Computed values

atomic chlorine adsorbed as a layer on W(110), in-plane cell area 1.14 nm² by r2SCAN+rVV10//rev-vdW-DF2 → E_form per adsorbate (mean, 12.3 nm⁻², Cl2(g) reference) -2.30 eV, E_form per adsorbate (mean, 14.1 nm⁻², Cl2(g) reference) -1.86 eV
gas-phase reaction TiMe4 + HF → TiMe3F + CH4 by ωB97M-V//PBE0-D3(BJ) (remark: not checked against measurements) → enthalpy change of the reaction at 298 K -230.6 kJ mol⁻¹, free energy change ΔG for the reaction at 298 K, 1 bar -230 kJ mol⁻¹, free energy change ΔG for the reaction at 500 K, 1 bar -229 kJ mol⁻¹, free energy change ΔG for the reaction at 700 K, 1 bar -227 kJ mol⁻¹
polar Pca2₁ phase of Hf0.5Zr0.5O2 with 6.25 cat.% Sc and compensating vacancies on 1.56% of O sites, (001) layer biaxially strained by +1%, one Hf15Zr15Sc2O63 quasirandom cell, no configurational averaging by r2SCAN+rVV10 → cell volume per cation 33.97 Å3, mean polar displacement of the anions from their fluorite sites 0.264 Å, average in-plane stress (positive = tensile, negative = compressive) 4.4 GPa
surface reaction CCHO(ads) + O(ads) → CCO(ads) + OH(ads) on Ru(10-11) by optB88-vdW//rev-vdW-DF2 (remark: not checked against measurements) → ΔE_rxn (species adsorbed separately) 0.22 eV
dipolar dissociation (DD) channel e⁻ + ScF3 → F⁻ + [ScF2]⁺ + e⁻ (gas phase) by B2GP-PLYP-D3(BJ)//ωB97X-D3(BJ) (remark: not checked against measurements) → 0 K thermochemical threshold energy 10.49 eV
LaPd (space group Cmcm) by r²SCAN (remark: not checked against measurements) → electron-phonon coupling constant λ 0.455, a-axis transport EPC constant 0.458, transport e-ph coupling strength in the b direction, λtr,b 0.449, transport EPC constant λtr (c axis) 0.443, ω_log 8.01 meV
the gas-phase ion-pair formation e⁻ + WO2(NMe2)2 → WO2(NMe2)⁻ + NMe2⁺ + e⁻ by r2SCAN-D4//ωB97X-D3(BJ) (remark: not checked against measurements; a ground state's spin is unsure; the ion is taken intact, though it has a lower isomer) → 0 K thermochemical threshold energy 10.77 eV
the aqueous conversion of [VO(H2O2)(O2)2]⁻ (roughly pentagonal pyramidal, singlet, ligand bound by 4 O and 1 OH, protonated at O and coordinated O) to [VO(HO2)2(O2)]⁻ (square pyramidal, singlet, ligand bound by 4 O, protonated at O ×2), balanced by liquid water; ligand, in any protonation state: peroxide by ωB97M-V/SMD//B3LYP-D4 with no outer waters (remark: not checked against measurements) → standard Gibbs energy change (ΔG°, 25 °C) 0.5 kJ mol⁻¹
amorphous InGaZnO4 of low density (4.75 g/cm³), Zn atom (bonded to 4 O; 3.41 Å from the defect) at an O vacancy (charge 0; the missing O was bonded to 2 In and 1 Ga; nearest metals Ga at 1.9 Å, In at 1.9 Å, In at 2.4 Å, Zn at 3.3 Å and Zn at 3.4 Å) by HSE06 on r2SCAN geometries (remark: such values missed their lab check; a learned potential made the glass; the structure isn't a minimum in HSE06) → zinc-67 quadrupolar coupling C_Q 20.5 MHz
formation of HI* and Al* from AlI* and H* on the Al-terminated Al3Ta (110) facet by optB88-vdW//rev-vdW-DF2 (remark: this method puts whole depositions too far uphill; the surface itself rearranges) → ΔE_rxn (species adsorbed separately) 1.12 eV
α-cristobalite SiO2(101) terminated by 4.9 non-geminal single silanol groups per nm², reaction O-Si(nPr)(OMe)2* + H2O → O-Si(OH)(OMe)2* + C3H8 (co-reactant's ligand exchange; following O-H* + Si(nPr)(OMe)3 → O-Si(nPr)(OMe)2* + MeOH; the grafted Si is bonded to one O of the surface), A = 1.63 nm² per surface cell by r2SCAN+rVV10 → bond distance of the new Si-O bond in the product state 1.62 Å
hexagonal wurtzite Al0.83Sc0.17N with compensating cation and N vacancies at sublattice site fractions of 4.17% and 4.17% respectively, stress-free, Al38Sc8N46 SQS supercell, one configuration, monodomain by HSE06 → stiffness tensor element c11 304 GPa, stiffness tensor element c12 133 GPa, stiffness tensor element c13 110 GPa, stiffness tensor element c33 210 GPa, stiffness tensor element c44 99 GPa
rutile cell of 16 TiO2 formula units with 2 Ti replaced with B and 1 O atom removed, relaxed to zero stress, lowest-energy configuration sampled, SG P1 by HSE06 on r2SCAN+rVV10 geometries (remark: not checked against measurements) → theoretical bandgap energy 3.70 eV
surface reaction TiBr4(ads) + SiH3(ads) → TiBr3(ads) + SiH3Br(ads) on Si-terminated C54 TiSi2(111) by optB88-vdW//rev-vdW-DF2 (remark: the same calculation in rev-vdW-DF2 missed its lab check) → ETS − EIS, with the reactants adsorbed separately as the initial state 0.49 eV
Cu (space group Fm-3m), free-standing 1.07 nm thick (100) film, 6 atomic layers, 300 K, current along [011] by r²SCAN (remark: not checked against measurements) → Sharvin conductance per unit width 15.8 G₀/nm, ballistic conductance per unit cross-sectional area 1.14 ×10¹⁵ S/m², ballistic conductance per unit area relative to bulk 0.971, conductivity relative to bulk at the same constant relaxation time 0.861
the aqueous reaction Si(OH)(CH3)(SiH3)2 + HF → SiF(OH)(CH3)(SiH3) + SiH4, undissociated molecules at 1 mol/L in pure water, no explicit solvent by PBE0-D3(BJ)/SMD//B3LYP-D4 (remark: checked against only a few measurements; the continuum hydrates HF too weakly) → ΔrG(25 °C) -130.3 kJ mol⁻¹